First-principles data

(110)-oriented CsCl-type MnPd surface, d_slab = 4.3 Å; r2SCAN (remark: not the ground state); net magnetization: 2.36 μB per atom
1T-CrTe2 (P-3m1), sheet, 1 layer; PBE; net magnetization: 0.82 μB per atom